DFT results

r²SCAN gives Na4Zn2Sn3O10 [Cm] a formation energy of -1.80 eV per atom.
r²SCAN gives a (103)-oriented surface of ZrCo2Si2 [#139] (remark: on (103), nearest to Co) an energy of CH4's fragments side by side in r2SCAN of 0.40 eV.
r2SCAN+rVV10 predicts that PbBiReO7 [R-3] has a density of 7.21 g/cm³ and a cohesive energy of 4.78 eV/atom.
r²SCAN gives Cs3YAs2O6 [#164] a hole self-trapping energy of 0.65 eV and a depth of the self-trapped hole's level of 1.85 eV.
r2SCAN+rVV10 gives Re3Se4Br [#14] a formation energy of -0.50 eV per atom.
r²SCAN predicts that HfNF [#14] has a shear modulus of 61 GPa and a Young's modulus of 162 GPa.
GGA-PBE predicts that KW2P3 [#194] has a net magnetic moment of 0.00 μB per atom.
r2SCAN+rVV10 gives Pb2CdI6 [#162] a calculated least direct gap of 2.92 eV.